Formula	Symmetry	Case	Theory	Result	measured
moganite (SiO2)	-	-1% uniaxial strain along [001]	r²SCAN	unit cell dimension a 13.77 Å; b-axis length 4.856 Å; c 8.637 Å; calculated density 2.654 g/cm^3; nearest-neighbor distance averaged over all atoms 1.612 Å; shortest Si nearest-neighbour distance 1.611 Å	unstrained SiO2 (hexagonal): density = 2650 kg/m³ (298 K)
P2Te3	Pnma	-1% biaxial strain in the (100) plane	PBE+D3(BJ)	unit cell dimension a 10.36 Å; b-axis length 3.800 Å; c 12.80 Å; calculated density 5.862 g/cm^3; nearest-neighbor distance averaged over all atoms 2.561 Å; shortest Te nearest-neighbour distance 2.540 Å	-